Calculated properties

[r²SCAN+rVV10] orthorhombic GdCoZnGa3 (Cmcm, no. 63): shear modulus = 55 GPa, Young's modulus = 140 GPa
[r2SCAN] Cs3RbSi4 (Cc), no spin: energy of formation = -0.14 eV per atom
[r2SCAN] orthorhombic ScPd2Au (Pmmn, no. 59): bulk modulus = 152 GPa
[HSE06] Ra2BaWO6 (R-3): energy of formation = -2.63 eV per atom
[HSE06] tetragonal RbPbGaO4 (I-4, no. 82): theoretical band gap = 2.98 eV
[PBE] hexagonal FeOs2Be3 (P6_3/mmc, no. 194): largest atomic moment = 0.28 μB, magnetisation = 0.06 T, size of the spin polarisation at Fermi level = 2 %, lead of parallel spins over the best other order = 1 meV per magnetic atom
[HSE06] Ba2CeTa2N6 (I4/mmm): theoretical least direct gap = 1.96 eV
[G0W0@r²SCAN] orthorhombic Ba2SmInSe5 (Cmc2_1, no. 36) (remark: 4f levels left out): least direct gap by G0W0 from r2SCAN = 2.43 eV, excess of the least direct gap over the band gap by G0W0 from r2SCAN = 0.00 eV
[r2SCAN] orthorhombic YMnO3 (Pnma): density = 5.64 g/cm³, energy above competing phases = -25 meV/atom, cohesive energy = 6.20 eV/atom [experimental value: YMnO3 (hexagonal, P63cm): density = 5.14 g/cm³ (single crystal)]
[r²SCAN+rVV10] ThSbAs (P4/nmm): volume = 26.4 Å³ per atom
[r2SCAN] monoclinic Rb4Fe2O3 (C2/m, no. 12): volume = 24.5 Å³ per atom
[HSE06 with spin-orbit coupling] CaBi2Te4 (R-3m): theoretical band gap = 0.00 eV
[r²SCAN+rVV10] trigonal Y2C12Te3 (P-3, no. 147): volume = 16.5 Å³ per atom
[PBE] monoclinic MnC2O5 (C2, no. 5): energy of formation = -1.31 eV per atom
[r²SCAN+U] tetragonal Rb2CoF5 (P4/mmm, no. 123): volume = 18.7 Å³ per atom
[PBE] TlSrI3 (Cmcm): volume = 45.1 Å³ per atom
[r²SCAN+D4] rhombohedral ordered Y2Te1.5Se1.5 (R3m, no. 160): theoretical band gap = 1.20 eV
[r2SCAN] trigonal Na2Co3S6 (P-31m, no. 162): energy of formation = -0.71 eV per atom
[r2SCAN] tetragonal NiRhAs (P4/nmm, no. 129): energy of formation = -0.43 eV per atom
[r2SCAN] Cu2ZnTcO6 (Fmmm): volume = 10.7 Å³ per atom
[r2SCAN] NaIrGe4 (I4/mcm): shear modulus = 33 GPa, Young's modulus = 79 GPa
[r²SCAN+rVV10] monoclinic Ag5Fe3Al2S10 (Pm, no. 6): largest atomic moment = 3.42 μB, magnetisation = 0.00 T, lead of parallel spins over the best other order = -427 meV per magnetic atom
[r²SCAN+rVV10] orthorhombic BiSn2Se2I3 (Cmc2_1, no. 36): density = 6.08 g/cm³, energy above competing phases = 19 meV/atom, cohesive energy = 2.89 eV/atom
[PBEsol+DMFT at 600 K, paramagnetic] beta-K2SO4-type Rb2CoCl4: largest instantaneous local moment along one axis by DMFT = 2.88 μB, paramagnet's largest lasting local moment along one axis by DMFT = 2.9 μB, gap of the paramagnet by DMFT = 4.0 eV